{"formula": "amorphous InGaZnO₄ quenched at 3 K/ps", "case": "In atom (bonded to 5 O; 3.72 Å from the defect) at interstitial H (charge -1; as H on metal; nearest metals Zn at 1.6 Å, Zn at 1.8 Å, Ga at 2.8 Å, Ga at 3.0 Å and In at 3.1 Å)", "xc": "r²SCAN", "remark": "not checked against measurements; a learned potential made the glass; usually not the lowest form at this charge; without the cell's charged background, about 0.2 eV higher per unit of positive charge; with the core hole its sign may differ", "In 1s binding energy shift without final-state effects, relative to the In average in the defect-free film [eV]": 0.00, "In 1s BE shift (initial state only, same atom, defective minus pristine) [eV]": 0.05}